Calculated properties

## clean silicon (001) surface with a 2×1 reconstruction, reaction SiHCl3(g) → SiCl3* + H* (dissociative adsorption) at the two atoms of one dimer (bare Si and bare Si), 2.36 nm² cell
rev-vdW-DF2//r²SCAN+rVV10 results
remark: not checked against measurements
adsorption energy of the reactant before it reacts (negative values mean binding): -0.40 eV
product energy referenced to the separated reactants: -2.30 eV

## α-cristobalite SiO2(101) with 4.9 single silanols per nm², etch step (*O)2SiF2 + CF4(g) → (*O)SiF3 + *OCF3 (CF4 breaking the Si-O back bond; once the site has reacted with 1 HF), 1.63 nm² cell
r²SCAN+rVV10 results
remark: not checked against measurements
ΔE_ads prior to reaction (< 0 when bound): -0.26 eV
relative energy of the product (separated reactants = 0): 0.13 eV
E(product) − E(separated reactants) at the best site found: -0.04 eV

## fluorinated α-Al2O3(0001), with 15.3 F per nm², ligand transfer F* + AlCl3 → Cl* + AlFCl2, which hands Cl to a top Al atom (originally bonded to 3 O and 3 F), 1.37 nm² cell
ωB97M-V//r²SCAN+rVV10 results
remark: not checked against measurements
ΔE_ads before reaction (negative if bound): -0.44 eV
net reaction energy including product desorption, relative to the separated reactants, for the lowest-energy surface form found: 0.84 eV

## fluorinated In2O3(111) surface of the bixbyite phase at a F coverage of 3.4 nm⁻², ligand transfer F* + Sn(acac)2 → acac* + SnF(acac), which hands acac to a top In atom (originally bonded to 3 O and 3 F), 1.78 nm² cell
HSE06-D3(BJ)//r²SCAN+rVV10 results
remark: not checked against measurements
ΔE_ads before reaction (negative if bound): -1.59 eV
reaction energy from the separated reactants to the adsorbed products, before desorption: -2.12 eV
net reaction energy including product desorption, relative to the separated reactants, for the lowest-energy surface form found: -0.65 eV

## otherwise H-covered Ge(110), reaction AsH2C(CH3)3(g) → AsHC(CH3)3* + H* (dissociative adsorption) at two bonded surface atoms (bare Ge and bare Ge), 1.36 nm² cell
RPBE//r²SCAN+rVV10 results
remark: not checked against measurements
adsorption energy of the reactant before it reacts (negative values mean binding): -0.04 eV
product energy referenced to the separated reactants: -0.43 eV

## otherwise H-terminated Si(001)-(2×1), reaction SiHCl3(g) → SiHCl2* + Cl* (dissociative adsorption) at the two atoms of one dimer (bare Ge and bare Ge), 2.36 nm² cell
r²SCAN+rVV10 results
remark: not checked against measurements
adsorption energy of the reactant before it reacts (negative values mean binding): -0.40 eV
product energy referenced to the separated reactants: -1.71 eV

## F-covered monoclinic HfO2(-111), 18.3 F atoms/nm², ligand transfer F* + AlCl(CH3)2 → Cl* + AlF(CH3)2, which hands Cl to a top Hf atom (originally bonded to 5 F and 3 O; already with 2 Cl in place of as many F; already 2.8 Å from its original site), 1.31 nm² cell
rev-vdW-DF2//r²SCAN+rVV10 results
remark: not checked against measurements; the starting surface has a lower form; the surface is metastable, as it has a lower form
ΔE_ads before reaction (negative if bound): -1.16 eV
ΔE_r from isolated reactants to desorbed products: -0.08 eV
reaction energy from the separated reactants to the adsorbed products, before desorption: -1.46 eV
desorption energy (E_des) of the gas-phase product: 1.38 eV

## β-Si3N4(0001) with 6.0 NH2 and 6.0 NH per nm², etch step (*N)SiF3 + H2O(g) → *NH + SiF3(OH)(g) (H2O breaking the last Si-N back bond; once the site has reacted with 2 HF; the site also has a dative bond), 1.50 nm² cell
rev-vdW-DF2//r²SCAN+rVV10 results
remark: not checked against measurements; the reference surface relaxed to a lower form
ΔE_ads before reaction (negative if bound): -0.50 eV
ΔE_r from isolated reactants to desorbed products: -0.25 eV
reaction energy from the separated reactants to the adsorbed products, before desorption: -0.96 eV
desorption energy (E_des) of the gas-phase product: 0.71 eV

## clean silicon (001) surface with a 2×1 reconstruction, reaction SiH4(g) → SiH3* + H* (dissociative adsorption; SiH3 goes to the Sb atom and H to the Si atom) at the two atoms of one dimer (bare Si and bare Sb), 2.36 nm² cell
r²SCAN+rVV10 results
remark: not checked against measurements
adsorption energy of the reactant before it reacts (negative values mean binding): -0.22 eV
E(product, best site found) − E(separated reactants): -0.77 eV

## otherwise clean GaAs(110), reaction PH3(g) + CH3* → PH2* + CH4(g) (exchange with a surface group; the molecule's H atom bonds to the surface group's C atom, and the rest of the molecule stays on the surface) at a surface Ga atom, a neighbouring As bears H, 1.35 nm² cell
HSE06-D3(BJ)//r²SCAN+rVV10 results
remark: not checked against measurements
adsorption energy of the reactant before it reacts (negative values mean binding): -1.05 eV
reaction energy after desorption of the gaseous product, relative to the separated reactants: -0.79 eV
reaction energy from separated reactants to adsorbed products, before desorption: -1.06 eV
E_des of the gaseous product: 0.27 eV

## clean wurtzite ZnO(10-10) surface, ligand transfer O* + Hacac → O-H* + acac*, which hands acac to a top Zn atom (originally bonded to 3 O), 1.34 nm² cell
ωB97M-V//r²SCAN+rVV10 results
remark: not checked against measurements
ΔE_ads before reaction (negative if bound): -1.53 eV
energy of reaction, separated reactants to product: -2.13 eV
reaction energy (from the separated reactants to the product, in the surface's lowest form found): -2.51 eV

## (11-20) surface of α-AlF3, ligand transfer F* + Si(CH3)4 → CH3* + SiF(CH3)3, which hands CH3 to a top Al atom (originally bonded to 5 F), 1.39 nm² cell
rev-vdW-DF2//r²SCAN+rVV10 results
remark: not checked against measurements
ΔE_ads before reaction (negative if bound): -0.51 eV
ΔE_r from isolated reactants to desorbed products: 0.16 eV
reaction energy from the separated reactants to the adsorbed products, before desorption: -0.49 eV
desorption energy (E_des) of the gas-phase product: 0.66 eV

## amorphous Si2N2O with 1.7 NH2, 3.4 OH and 3.4 NH per nm², etch step (*NH)2(*O)Si(OH) + HF(g) → (*NH)(*O)SiF(OH) + *NH2 (HF breaking the Si-N back bond, with a neighbouring group of the surface as the proton's relay), at the Si that starts bonded to O at 1.62, O at 1.66, N at 1.70 and N at 1.73 Å, whose 1.70 Å bond breaks, 1.18 nm² cell
r²SCAN+rVV10 results
remark: not checked against measurements; one patch of a glass that a learned potential made; one site of one small amorphous model; the surface is metastable, as it has a lower form
ΔE_ads prior to reaction (< 0 when bound): -0.88 eV
E(product) − E(separated reactants) at the best site found: -1.30 eV

## H-covered 4H-SiC(000-1), reaction CH3(g) + H* → CH4(g) (abstraction by a radical) at a surface C atom, 0.98 nm² cell
ωB97M-V//r²SCAN+rVV10 with a CCSD(T) cluster correction results
remark: not checked against measurements
adsorption energy of the reactant before it reacts (negative values mean binding): -0.11 eV
reaction energy after desorption of the gaseous product, relative to the separated reactants: -0.19 eV
reaction energy from separated reactants to adsorbed products, before desorption: -0.33 eV
E_des of the gaseous product: 0.14 eV

## clean GaN(11-20) surface, reaction GaCl3(g) → GaCl2* + Cl* (dissociative adsorption; GaCl2 goes to the Ga atom and Cl to the N atom) at two bonded surface atoms (bare Ga and bare N), 1.14 nm² cell
HSE06-D3(BJ)//r²SCAN+rVV10 results
remark: not checked against measurements
adsorption energy of the reactant before it reacts (negative values mean binding): -3.37 eV
E(product, best site found) − E(separated reactants): -1.54 eV

## clean InP(110) surface, reaction SiH4(g) → SiH3* + H* (dissociative adsorption; SiH3 goes to the P atom and H to the In atom) at two top atoms that surface each other across a trough (bare In and bare P), 1.47 nm² cell
RPBE//r²SCAN+rVV10 results
remark: not checked against measurements
ΔE_ads of the pre-reaction complex (negative when bound): 0.10 eV
final-state energy referenced to the separated reactants: 0.25 eV

## clean GaP(110) surface, reaction Mg(C5H5)2(g) → MgC5H5* + C5H5* (dissociative adsorption; MgC5H5 goes to the P atom and C5H5 to the Ga atom) at two bonded surface atoms (bare Ga and bare P), 1.25 nm² cell
HSE06-D3(BJ)//r²SCAN+rVV10 results
remark: not checked against measurements
adsorption energy of the reactant before it reacts (negative values mean binding): -1.51 eV
product energy referenced to the separated reactants: -1.03 eV